Task: estimate the r²SCAN result for AgBaGaGe2 (space group I-4m2).
Answer: N(E) within ~0.2 eV of EF 0.251 states/eV per atom

Q: What does HSE give for the (1 0 0) face of Mo4Sc3 (space group I4/mmm) (film 6.3 angstroms in thickness)?
A: The N(E) within ~0.2 eV of EF is 0.974 states/eV per atom.

Q: What does r²SCAN give for a (10-11) film of IrRh2In4 (about 8 Å thick (on the ordered crystal's own axes), with Pb for the outermost In)?
A: The N(E) within ~0.2 eV of EF is 0.575 states/eV per atom.

Task: estimate the GGA-PBEsol result for a film, in (110) orientation, of Ag5La4Sr (ca. 8 Å thick, outermost silver exchanged for zinc).
Answer: N(E) within ~0.2 eV of EF 1.235 states/eV per atom